{"formula": "Pd3In", "sg": "Pm-3m, no. 221", "case": "Nb at the In position (Nb_In), 1/8 substitution", "xc": "PBEsol", "remark": "doubtful", "substitution energy [eV]": -0.98}
{"formula": "AgSbS", "sg": "Pnma", "case": "O substituting for S, 1 in 8", "xc": "r2SCAN", "substitution energy [eV]": -0.43}